DFT results

Formula, Space group, Method, Average atomic basin volume of nickel from Bader analysis [Å3], Average atomic basin volume of platinum from Bader analysis [Å3], Average atomic basin volume of copper from Bader analysis [Å3]
Ni₂PtCu₅, I4/mmm, r2SCAN, 11.3, 17.4, 10.7